Simulation summary

clean ruthenium (0001) surface, reaction HfCp(NMe2)3 → C11H22HfN3* + H* (by C-H scission; HfCp(NMe2)3 = (cyclopentadienyl)tris(dimethylamido)hafnium) at a full inhibitor layer of 1,3-dimethylimidazol-2-ylidene (bound by IMe → C5H7N2* + ½ H2; 3.8 per nm²), at a gas pressure of 10 Pa, in a 1.57 nm² simulation cell by transition-state theory on optB88-vdW//r2SCAN+rVV10 (remark: not checked against measurements; from a constrained structure, not a true saddle; the final products' energy is unknown; with estimated vibrations) → log10(r_net / s⁻¹) per site at 150 °C, competing reactions neglected -43.6, log10(r_net / s⁻¹) per site at 250 °C, competing reactions neglected -36.6, log10(r_net / s⁻¹) per site at 350 °C, competing reactions neglected -31.8
bare TiN(100), reaction MoOF4 → MoOF3* + F*, 1.16 nm² cell, gas at 10 Pa by transition-state theory on optB88-vdW//r2SCAN+rVV10 (remark: r2SCAN+rVV10 missed its lab check on sticking probabilities; the product can fall back, so it assumes a further step that takes 1 s) → log10(r_net / s⁻¹) per site at 150 °C, competing reactions neglected 1.5, log10(r_net / s⁻¹) per site at 250 °C, competing reactions neglected 3.1, log10(r_net / s⁻¹) per site at 350 °C, competing reactions neglected 2.8, log10(r_net / s⁻¹) per site at 450 °C, competing reactions neglected 2.3
clean tungsten (110) surface, reaction [C5H7O2]* + MoOF4 → F* + [C5H7O2]MoOF3* at a full inhibitor layer of acetylacetone (enol) (bound by Hacac → C5H7O2* + ½ H2; 2.7 per nm²), at a gas pressure of 10 Pa, in a 1.48 nm² simulation cell by transition-state theory on r2SCAN+rVV10 (remark: not checked against measurements; an unconfirmed saddle; the adsorbed precursor is ionized, so this holds only at about one per cell; the product can fall back, so it assumes a further step that takes 1 s; with estimated vibrations) → log10(r_net / s⁻¹) per site at 250 °C, competing reactions neglected -9.1, log10(r_net / s⁻¹) per site at 400 °C, competing reactions neglected -10.1, log10(r_net / s⁻¹) per site at 550 °C, competing reactions neglected -10.8
non-crystalline Si3N4 with 4.3 surface NH2 and 4.3 surface NH per square nanometer, reaction [C5H9O2]* + HfCp(NMe2)3 → NMe2* + [C5H9O2]Hf(C5H5)(NMe2)2 (HfCp(NMe2)3 = (cyclopentadienyl)tris(dimethylamido)hafnium) at a full inhibitor layer of pivalic acid (bound by tBuCOOH + NH2* → C5H9O2* + NH3; 3.4 per nm²), less one molecule per cell,, at a gas pressure of 10 Pa, in a 1.16 nm² simulation cell by transition-state theory on HSE06-D3(BJ)//r2SCAN+rVV10 (remark: not checked against measurements; from a constrained structure, not a true saddle; its edge-sharing tetrahedra may be unusually reactive; one patch of a glass that a learned potential made; the final products' energy is unknown; the slab has a lower form; with estimated vibrations) → log10(r_net / s⁻¹) per site at 150 °C, competing reactions neglected -50.5, log10(r_net / s⁻¹) per site at 250 °C, competing reactions neglected -41.7, log10(r_net / s⁻¹) per site at 350 °C, competing reactions neglected -35.7
a-SiO2 with an OH site density of 4.1 sites/nm², reaction O-H* + HfCp2Me2 → O-Hf(C5H5)Me2* + CpH (HfCp2Me2 = bis(cyclopentadienyl)dimethylhafnium), at a gas pressure of 10 Pa, in a 1.45 nm² simulation cell by transition-state theory on rev-vdW-DF2//r2SCAN+rVV10 (remark: this method missed its lab check on sticking probabilities; one patch of a glass that a learned potential made; the saddle may be that of another motion; the slab has a lower form; with estimated vibrations) → log10(r_net / s⁻¹) per site at 150 °C, competing reactions neglected -8.1, log10(r_net / s⁻¹) per site at 250 °C, competing reactions neglected -6.9, log10(r_net / s⁻¹) per site at 350 °C, competing reactions neglected -6.1, log10(r_net / s⁻¹) per site at 450 °C, competing reactions neglected -5.5
a-Al2O3 with an OH site density of 7.2 sites/nm², reaction O-H* + MoF6 → O-MoF5* + HF at a full inhibitor layer of butylphosphonic acid (bound by BuPO3H2 + OH* → PC4H10O3* + H2O; 5.4 per nm²), less one molecule per cell,, at a gas pressure of 10 Pa, in a 1.11 nm² simulation cell by transition-state theory on optB88-vdW//r2SCAN+rVV10 (remark: not checked against measurements; one patch of a glass that a learned potential made; the reference layer relaxed to a lower form; the slab has a lower form; with estimated vibrations) → log10(r_net / s⁻¹) per site at 250 °C, competing reactions neglected -4.1, log10(r_net / s⁻¹) per site at 400 °C, competing reactions neglected -3.6, log10(r_net / s⁻¹) per site at 550 °C, competing reactions neglected -3.2
a-HfO2 with an OH site density of 6.7 sites/nm², reaction [C6H6N]* + HfCp2Cl2 → Cl* + [C6H6N]Hf(C5H5)2Cl (HfCp2Cl2 = dichlorobis(cyclopentadienyl)hafnium) at a full inhibitor layer of aniline (bound by aniline + OH* → C6H6N* + H2O; 4.2 per nm²), at a gas pressure of 10 Pa, in a 1.19 nm² simulation cell by transition-state theory on r2SCAN+rVV10 (remark: not checked against measurements; one patch of a glass that a learned potential made; with estimated vibrations) → log10(r_net / s⁻¹) per site at 150 °C, competing reactions neglected -19.0, log10(r_net / s⁻¹) per site at 250 °C, competing reactions neglected -15.5, log10(r_net / s⁻¹) per site at 350 °C, competing reactions neglected -13.0
clean copper (111) surface, reaction [C4H4N]* + HfCp(NMe2)3 → NMe2* + [C4H4N]Hf(C5H5)(NMe2)2* (HfCp(NMe2)3 = (cyclopentadienyl)tris(dimethylamido)hafnium) at a full inhibitor layer of pyrrole (bound by pyrrole → C4H4N* + ½ H2; 4.0 per nm²), less one molecule per cell,, at a gas pressure of 10 Pa, in a 1.48 nm² simulation cell by transition-state theory on r2SCAN+rVV10 (remark: not checked against measurements; a product has no bond to the surface, and might desorb; from a constrained structure, not a true saddle; the product can fall back, so it assumes a further step that takes 1 s; with estimated vibrations) → log10(r_net / s⁻¹) per site at 150 °C, competing reactions neglected -2.7, log10(r_net / s⁻¹) per site at 250 °C, competing reactions neglected -5.2, log10(r_net / s⁻¹) per site at 350 °C, competing reactions neglected -6.8
bare Mo(110), reaction MoO2Br2 → MoO2Br* + Br* at a full inhibitor layer of acetic acid (bound by AcOH → C2H3O* + O* + ½ H2; 3.9 per nm²), 1.54 nm² cell, gas at 10 Pa by transition-state theory on r2SCAN+rVV10 (remark: not checked against measurements; an unconfirmed saddle; the product can fall back, so it assumes a further step that takes 1 s; with estimated vibrations) → log10(r_net / s⁻¹) per site at 250 °C, competing reactions neglected 0.9, log10(r_net / s⁻¹) per site at 400 °C, competing reactions neglected 0.7, log10(r_net / s⁻¹) per site at 550 °C, competing reactions neglected -1.0